Cu2 Ga2 Hf1 Ni2 Ti1 in P-4m2, #115 by r²SCAN → 3d-projected electron count per Cu site in the occupied bands 9.7, occupied Cu 3d band centre relative to E_F -3.72 eV, 4s-projected electron count per Ga site in the occupied bands 1.2, occupied Ga 4s band centre relative to E_F -7.55 eV, 4p-projected electron count per Ga site in the occupied bands 2.8, occupied Ga 4p band centre relative to E_F -3.50 eV
Ca2NiCuGa in Imm2 by r²SCAN → 3d-projected electron count per Ni site in the occupied bands 9.0, occupied Ni 3d band centre relative to E_F -1.61 eV, 3d-projected electron count per Cu site in the occupied bands 9.8, occupied Cu 3d band centre relative to E_F -3.25 eV, 4s-projected electron count per Ga site in the occupied bands 1.5, occupied Ga 4s band centre relative to E_F -6.47 eV
KGaPo2 in I4/mcm by r2SCAN+rVV10 → 6p-projected electron count per Po site in the occupied bands 4.5, mean energy of the filled polonium 6p states measured from the valence band edge -1.72 eV
Y-Pt-Al compound Y2Pt4Al3 in Cmce, #64 by r²SCAN → 4d-projected electron count per Y site in the occupied bands 2.0, occupied Y 4d band centre relative to E_F -3.04 eV, 5d-projected electron count per Pt site in the occupied bands 9.0, occupied Pt 5d band centre relative to E_F -3.90 eV, 3p-projected electron count per Al site in the occupied bands 2.2, occupied Al 3p band centre relative to E_F -3.82 eV
La-Zn-Ga compound LaZn4Ga3 in P4/mmm, #123 by r²SCAN → 5d-projected electron count per La site in the occupied bands 2.4, occupied La 5d band centre relative to E_F -2.37 eV, 4f-projected electron count per La site in the occupied bands 0.2, occupied La 4f band centre relative to E_F -1.49 eV, 3d-projected electron count per Zn site in the occupied bands 9.9, occupied Zn 3d band centre relative to E_F -7.51 eV
NaLi2Cl3 in I4/mmm by r²SCAN → 3p-projected electron count per Cl site in the occupied bands 5.8, mean energy of the filled chlorine 3p states measured from the valence band edge -1.07 eV
TiWFe4 in F-43m by r²SCAN → 3d-projected electron count per Ti site in the occupied bands 2.9, occupied Ti 3d band centre relative to E_F -1.92 eV, 5d-projected electron count per W site in the occupied bands 5.1, occupied W 5d band centre relative to E_F -2.38 eV, 3d-projected electron count per Fe site in the occupied bands 6.7, occupied Fe 3d band centre relative to E_F -2.68 eV
Hf4MnCuP2 in Pm by r²SCAN → 3p-projected electron count per P site in the occupied bands 3.8, occupied P 3p band centre relative to E_F -4.64 eV
C20H10O4 in P-1 by r2SCAN+rVV10 → 2p-projected electron count per C site in the occupied bands 2.7, mean energy of the filled carbon 2p states measured from the valence band edge -5.11 eV, 1s-projected electron count per H site in the occupied bands 0.7, mean energy of the filled hydrogen 1s states measured from the valence band edge -5.86 eV, 2p-projected electron count per O site in the occupied bands 4.5, mean energy of the filled oxygen 2p states measured from the valence band edge -4.30 eV
La-Cu-Zn compound La3CuZn in Cmcm, #63 by r²SCAN → 3d-projected electron count per Zn site in the occupied bands 9.9, occupied Zn 3d band centre relative to E_F -7.25 eV
platinum copper antimonide Pt8Cu2Sb in C2/m, #12 by r²SCAN → 5d-projected electron count per Pt site in the occupied bands 9.0, occupied Pt 5d band centre relative to E_F -3.34 eV, 3d-projected electron count per Cu site in the occupied bands 9.7, occupied Cu 3d band centre relative to E_F -2.34 eV, 5s-projected electron count per Sb site in the occupied bands 1.6, occupied Sb 5s band centre relative to E_F -10.85 eV
Bi1 Rh2 Si1 in Pmc2_1, #26 by r²SCAN → 6p-projected electron count per Bi site in the occupied bands 3.0, occupied Bi 6p band centre relative to E_F -3.82 eV
indium tin selenide InSn3Se6 in P2_1/m, #11 by r2SCAN+rVV10 → 4p-projected electron count per Se site in the occupied bands 4.5, occupied Se 4p band centre relative to E_F -3.16 eV
zinc indium chromium oxide ZnIn2CrO6 in P1, #1 by r2SCAN+U → 3d-projected electron count per Cr site in the occupied bands 3.9, mean energy of the filled chromium 3d states measured from the valence band edge -2.91 eV, 2p-projected electron count per O site in the occupied bands 5.0, mean energy of the filled oxygen 2p states measured from the valence band edge -2.83 eV
Ag2 Au1 Ge1 Se4 in I-4, #82 by r2SCAN+rVV10 → 4d-projected electron count per Ag site in the occupied bands 9.8, occupied Ag 4d band centre relative to E_F -3.72 eV, 5d-projected electron count per Au site in the occupied bands 9.6, occupied Au 5d band centre relative to E_F -3.58 eV, 4s-projected electron count per Ge site in the occupied bands 1.3, occupied Ge 4s band centre relative to E_F -9.84 eV
Ca2NiWO6 in C2/m by r2SCAN+U → 3d-projected electron count per Ni site in the occupied bands 8.2, mean energy of the filled nickel 3d states measured from the valence band edge -2.40 eV, 5d-projected electron count per W site in the occupied bands 3.0, mean energy of the filled tungsten 5d states measured from the valence band edge -4.61 eV, 2p-projected electron count per O site in the occupied bands 5.1, mean energy of the filled oxygen 2p states measured from the valence band edge -2.61 eV
Mg-Zn-Sn compound Mg2Zn3Sn in P6_3/mmc, #194 by r²SCAN → 3d-projected electron count per Zn site in the occupied bands 10, occupied Zn 3d band centre relative to E_F -7.93 eV, 5s-projected electron count per Sn site in the occupied bands 1.8, occupied Sn 5s band centre relative to E_F -7.70 eV, 5p-projected electron count per Sn site in the occupied bands 4.1, occupied Sn 5p band centre relative to E_F -3.02 eV
titanium platinum tin germanide Ti2Pt2SnGe in Pm, #6 by r²SCAN → 5p-projected electron count per Sn site in the occupied bands 3.1, mean energy of the filled tin 5p states measured from the valence band edge -2.94 eV, 4s-projected electron count per Ge site in the occupied bands 1.5, mean energy of the filled germanium 4s states measured from the valence band edge -8.74 eV, 4p-projected electron count per Ge site in the occupied bands 3.2, mean energy of the filled germanium 4p states measured from the valence band edge -3.03 eV
LaMg2Ir2 in I4/mmm by r²SCAN → 5d-projected electron count per La site in the occupied bands 2.1, occupied La 5d band centre relative to E_F -2.86 eV, 4f-projected electron count per La site in the occupied bands 0.2, occupied La 4f band centre relative to E_F -2.05 eV, 5d-projected electron count per Ir site in the occupied bands 8.4, occupied Ir 5d band centre relative to E_F -2.36 eV
cesium sodium titanium fluoride Cs2NaTi3F12 in R-3m, #166 by r2SCAN+U → 5p-projected electron count per Cs site in the occupied bands 6.0, mean energy of the filled cesium 5p states measured from the valence band edge -8.83 eV, 3d-projected electron count per Ti site in the occupied bands 2.0, mean energy of the filled titanium 3d states measured from the valence band edge -3.76 eV, 2p-projected electron count per F site in the occupied bands 5.6, mean energy of the filled fluorine 2p states measured from the valence band edge -5.77 eV
Tl2Ag2TeS4 in C2/m by r²SCAN → 6s-projected electron count per Tl site in the occupied bands 1.9, mean energy of the filled thallium 6s states measured from the valence band edge -4.60 eV, 6p-projected electron count per Tl site in the occupied bands 1.0, 4d-projected electron count per Ag site in the occupied bands 9.8, mean energy of the filled silver 4d states measured from the valence band edge -3.54 eV, 5s-projected electron count per Te site in the occupied bands 2.0
copper silver antimonide CuAgSb in F-43m, #216 by r²SCAN → 3d-projected electron count per Cu site in the occupied bands 9.8, occupied Cu 3d band centre relative to E_F -3.27 eV, 4d-projected electron count per Ag site in the occupied bands 9.8, occupied Ag 4d band centre relative to E_F -4.87 eV, 5s-projected electron count per Sb site in the occupied bands 1.8, occupied Sb 5s band centre relative to E_F -9.55 eV
Ba1 O1 Te1 Zn1 in P3m1, #156 by r2SCAN+rVV10 → 5s-projected electron count per Te site in the occupied bands 1.9, mean energy of the filled tellurium 5s states measured from the valence band edge -10.61 eV, 5p-projected electron count per Te site in the occupied bands 5.2, mean energy of the filled tellurium 5p states measured from the valence band edge -1.95 eV
Ge2 K2 O6 Th1 in C2/m, #12 by r²SCAN → 4s-projected electron count per Ge site in the occupied bands 0.8, mean energy of the filled germanium 4s states measured from the valence band edge -7.05 eV, 4p-projected electron count per Ge site in the occupied bands 1.4, mean energy of the filled germanium 4p states measured from the valence band edge -3.78 eV, 2p-projected electron count per O site in the occupied bands 4.9, mean energy of the filled oxygen 2p states measured from the valence band edge -2.44 eV